| compound | space group | theory | remark | energy of mixing ΔE<sub>mix</sub> (reference states: Cu<sub>2</sub>CdGeSe<sub>4</sub> and Cu<sub>2</sub>CdGeS<sub>4</sub>, both in space group I-42m) [meV per atom] |
|---|---|---|---|---|
| CdCu<sub>2</sub>GeSe<sub>2</sub>S<sub>2</sub> | Fmm2, no. 42 | hybrid DFT (HSE06) | doubtful: it includes the strain energy of another functional's geometry | 7.593 |